Computed values

Q: What does rev-vdW-DF2 give for the conversion of adsorbed CH<sub>2</sub>C and adsorbed oxygen into adsorbed CHC and adsorbed OH on Ir(111) (remark: this method missed its lab check)?
A: The activation barrier with respect to the separately adsorbed reactants is 1.61 eV.

Q: What does optB88-vdW//rev-vdW-DF2 give for the surface reaction NH<sub>3</sub>(ads) + O(ads) → NH<sub>2</sub>(ads) + OH(ads) on Al/Rh-terminated RhAl(110) (remark: the same calculation in rev-vdW-DF2 missed its lab check)?
A: The activation barrier with respect to the separately adsorbed reactants is 0.83 eV.

Task: estimate the RPBE//rev-vdW-DF2 result for the reaction of adsorbed HBr with adsorbed O to form adsorbed OH and adsorbed Br on molybdenum (110).
Answer: activation barrier with respect to the separately adsorbed reactants 0.07 eV

Q: What does r2SCAN+rVV10//rev-vdW-DF2 give for the reaction CH2CH* + O* → CH2C* + OH* on Rh(111) (remark: the same calculation in rev-vdW-DF2 missed its lab check; the slab's lower magnetic state isn't used)?
A: The activation barrier with respect to the separately adsorbed reactants is 1.20 eV.

Task: estimate the RPBE//rev-vdW-DF2 result for the conversion of adsorbed CH<sub>3</sub>C(C)CH<sub>3</sub> and adsorbed oxygen into adsorbed CH<sub>3</sub>C(C)CH<sub>2</sub> and adsorbed OH on Ru(0001).
Answer: activation barrier with respect to the separately adsorbed reactants 1.30 eV

Q: What does RPBE//rev-vdW-DF2 give for CH₃C(CH)N* + O* → CH₃C(C)N* + OH* on Co(0001)?
A: The activation barrier with respect to the separately adsorbed reactants is 1.26 eV.

Q: What does RPBE//rev-vdW-DF2 give for the reaction Ni(Cp)* + H* → Ni* + CpH* on Ni/Si-terminated NiSi(111) (remark: the saddle is only one stage's, and another may be higher; DFT didn't follow the whole path)?
A: The activation barrier with respect to the separately adsorbed reactants is 1.63 eV.

Task: estimate the r2SCAN+rVV10//rev-vdW-DF2 result for the reaction CH3N(C)CH2CN(CH2)CH3* + O* → CH3N(C)CH2CN(CH)CH3* + OH* on Ni(111) (remark: the same calculation in rev-vdW-DF2 missed its lab check).
Answer: activation barrier with respect to the separately adsorbed reactants 1.11 eV